Computed values

At the DD-PBE0 level, amorphous indium gallium zinc oxide (In:Ga:Zn = 5:1:6 in atomic ratio) with interstitial oxygen (at a site where it rests at charge 0 as a peroxide ion, with O bonded to In at 2.20 Å, In at 2.28 Å, In at 2.55 Å, and O bonded to In at 2.23 Å, In at 2.28 Å, Zn at 2.40 Å) (remark: a learned potential made the glass; not checked against measurements, and a related check on crystals missed; a single hole may be bound too weakly; one site in one model; includes a lasting rearrangement of the glass) shows a (-/2-) defect level below the bottom of the conduction band of 1.78 eV and a (-/2-) defect level above the top of the valence band of 1.19 eV. At the HSE06 level, interstitial B in alpha-quartz SiO2 in P3221 (in its lowest form at each charge) (remark: not checked against measurements) shows a lowest principal value of the elastic dipole tensor for q = +1, EF = E_VBM (positive = expansive) of -12.3 eV, an elastic dipole tensor, middle principal component, q = +1, EF at VBM, positive if the defect expands the lattice of 4.2 eV and a P_max(q = +1, EF = E_VBM), largest eigenvalue of the elastic dipole tensor (positive = expansion) of 21.8 eV.